Calculated properties

## Cd4STe3 (space group P-4m2), neutral S-on-Te antisite (site 1 of 2), 32-atom cell
r²SCAN results
average outward displacement of the defect's nearest neighbors: -0.218 Å
largest displacement magnitude among host-lattice atoms: 0.239 Å

## Pb6CdSnS8 (space group #10), neutral tin-on-sulfur antisite defect (next to 1 Cd and 5 Pb), 32-atom host supercell
r²SCAN results
average outward displacement of the defect's nearest neighbors: 0.049 Å
largest displacement magnitude among host-lattice atoms: 0.157 Å

## RbTlC2O6 (space group #148), neutral rubidium vacancy defect, 40-atom host supercell
r²SCAN results
average outward displacement of the defect's nearest neighbors: 0.048 Å
largest displacement magnitude among host-lattice atoms: 0.098 Å

## LiBaSb (space group #194), neutral antimony vacancy defect, 24-atom host supercell
GGA-PBEsol results
average outward displacement of the defect's nearest neighbors: 0.047 Å
largest displacement magnitude among host-lattice atoms: 0.065 Å

## Sr5Pb3F (space group #69), neutral strontium vacancy defect (4-fold site), 36-atom host supercell
r²SCAN results
average outward displacement of the defect's nearest neighbors: -0.016 Å
largest displacement magnitude among host-lattice atoms: 0.206 Å

## Fe7Al2 (space group P-3m1), neutral Fe vacancy (next to 4 Al and 10 Fe), 36-atom cell
GGA-PBEsol results
average outward displacement of the defect's nearest neighbors: -0.021 Å
largest displacement magnitude among host-lattice atoms: 0.279 Å

## Ni5Ge3 (space group #193), neutral nickel vacancy defect (8-fold site), 32-atom host supercell
r²SCAN results
average outward displacement of the defect's nearest neighbors: -0.075 Å
largest displacement magnitude among host-lattice atoms: 0.111 Å

## ScTl2BiSe4 (space group #10), neutral thallium-on-bismuth antisite defect, 32-atom host supercell
r²SCAN results
average outward displacement of the defect's nearest neighbors: -0.043 Å
largest displacement magnitude among host-lattice atoms: 0.056 Å

## Zr2SnPtSe8 (space group P3m1), neutral Pt-on-Zr antisite (site 1 of 2), 36-atom cell
r2SCAN+D3(BJ) results
average outward displacement of the defect's nearest neighbors: -0.126 Å
largest displacement magnitude among host-lattice atoms: 0.128 Å

## ScInAl2N4 (space group P3m1), neutral Al vacancy (site 3 of 4), 48-atom cell
r²SCAN results
average outward displacement of the defect's nearest neighbors: 0.350 Å
largest displacement magnitude among host-lattice atoms: 0.409 Å

## NbPd14Zn (space group P4/mmm), neutral Pd vacancy (site 3 of 5), 32-atom cell
r²SCAN results
average outward displacement of the defect's nearest neighbors: -0.028 Å
largest displacement magnitude among host-lattice atoms: 0.049 Å

## TlZnCl3 (space group #12), neutral chlorine vacancy defect (1-fold site), 30-atom host supercell
GGA-PBEsol results
average outward displacement of the defect's nearest neighbors: -0.277 Å
largest displacement magnitude among host-lattice atoms: 1.556 Å

## Sn3Si2 (space group Imma), neutral Si vacancy (site 1 of 2), 30-atom cell
r²SCAN results
remark: doubtful: a label or description may not fit the structure that was computed
average outward displacement of the defect's nearest neighbors: -0.499 Å

## Ni9In2Sb (space group #123), neutral indium-on-nickel antisite defect (site 4 of 4), 48-atom host supercell
r²SCAN results
average outward displacement of the defect's nearest neighbors: 0.082 Å
largest displacement magnitude among host-lattice atoms: 0.204 Å

## HfSe (space group P63/mmc), neutral Hf vacancy, 36-atom cell
r²SCAN results
average outward displacement of the defect's nearest neighbors: -0.086 Å
largest displacement magnitude among host-lattice atoms: 0.122 Å

## LaSc2NO2 (space group #164), neutral nitrogen vacancy defect, 24-atom host supercell
r²SCAN results
average outward displacement of the defect's nearest neighbors: 0.068 Å
largest displacement magnitude among host-lattice atoms: 0.068 Å

## Sn2Si3 (space group I-4m2), neutral Sn-on-Si antisite (site 2 of 3), 30-atom cell
r²SCAN results
average outward displacement of the defect's nearest neighbors: 0.166 Å
largest displacement magnitude among host-lattice atoms: 0.181 Å

## YbIr2 (space group #227), neutral ytterbium-on-iridium antisite defect, 24-atom host supercell
r²SCAN results
average outward displacement of the defect's nearest neighbors: 0.075 Å
largest displacement magnitude among host-lattice atoms: 0.103 Å

## CuRhF6 (space group R-3), neutral Rh-on-Cu antisite, 32-atom cell
r²SCAN results
average outward displacement of the defect's nearest neighbors: 0.029 Å
largest displacement magnitude among host-lattice atoms: 0.076 Å

## NbSi4C5 (space group #119), neutral silicon vacancy defect (site 2 of 2), 50-atom host supercell
r²SCAN results
average outward displacement of the defect's nearest neighbors: 0.326 Å
largest displacement magnitude among host-lattice atoms: 0.500 Å

## TiTa2Mo5 (space group #139), neutral tantalum vacancy defect, 32-atom host supercell
r²SCAN results
average outward displacement of the defect's nearest neighbors: -0.081 Å
largest displacement magnitude among host-lattice atoms: 0.082 Å

## In5Al (space group #65), neutral indium vacancy defect (site 1 of 3), 36-atom host supercell
r²SCAN results
average outward displacement of the defect's nearest neighbors: -0.165 Å
largest displacement magnitude among host-lattice atoms: 0.977 Å

## K2ZnF4 (space group I4/mmm), neutral Zn vacancy, 35-atom cell
r²SCAN results
average outward displacement of the defect's nearest neighbors: 0.206 Å
largest displacement magnitude among host-lattice atoms: 0.277 Å

## Pd2P (space group #157), neutral phosphorus vacancy defect (site 2 of 2), 27-atom host supercell
GGA-PBEsol results
average outward displacement of the defect's nearest neighbors: 0.027 Å
largest displacement magnitude among host-lattice atoms: 0.352 Å

## MoIrCo2 (space group P4/mmm), neutral Co vacancy, 32-atom cell
r²SCAN results
remark: doubtful
average outward displacement of the defect's nearest neighbors: -0.018 Å
largest displacement magnitude among host-lattice atoms: 0.093 Å

## Cd3STe2 (space group #44), neutral tellurium vacancy defect, 30-atom host supercell
r²SCAN results
average outward displacement of the defect's nearest neighbors: -0.142 Å
largest displacement magnitude among host-lattice atoms: 0.880 Å

## SrNi2Al9 (space group #191), neutral nickel vacancy defect, 24-atom host supercell
r²SCAN results
average outward displacement of the defect's nearest neighbors: -0.040 Å
largest displacement magnitude among host-lattice atoms: 0.165 Å

## Sc4N2Se3 (space group #12), neutral scandium vacancy defect (3-fold site), 27-atom host supercell
r²SCAN results
average outward displacement of the defect's nearest neighbors: 0.319 Å
largest displacement magnitude among host-lattice atoms: 0.420 Å

## Fe5Rh (space group #164), neutral rhodium vacancy defect, 36-atom host supercell
GGA-PBEsol results
average outward displacement of the defect's nearest neighbors: -0.124 Å
largest displacement magnitude among host-lattice atoms: 0.124 Å

## Sc2PdCu (space group Fm-3m), neutral Pd-on-Sc antisite, 32-atom cell
r²SCAN results
average outward displacement of the defect's nearest neighbors: 0.087 Å
largest displacement magnitude among host-lattice atoms: 0.158 Å

## RuCo3Ge3Si (space group R3), neutral Ge-on-Ru antisite, 32-atom cell
GGA-PBEsol results
average outward displacement of the defect's nearest neighbors: 0.000 Å
largest displacement magnitude among host-lattice atoms: 0.193 Å

## TiIrO4 (space group #31), neutral titanium-on-iridium antisite defect, 48-atom host supercell
r²SCAN results
average outward displacement of the defect's nearest neighbors: -0.018 Å
largest displacement magnitude among host-lattice atoms: 0.073 Å